Simulation summary

Crystal; Space group; Functional; Result
RbLiS; P4/nmm; r2SCAN; "nearest neighbours (Li–S) 2.55 Å; nearest neighbours (Rb–Li) 3.32 Å"
Th2S3-type Ti2O3; Pnma; r²SCAN+U; nearest neighbours (Ti–O) 2.02 Å
SrSnSi3O9; P-6c2; r2SCAN; "nearest neighbours (Si–O) 1.61 Å; nearest neighbours (Sn–O) 2.05 Å; nearest neighbours (Sr–O) 2.64 Å"
Nb5S4; I4/m; r2SCAN; nearest neighbours (Nb–S) 2.49 Å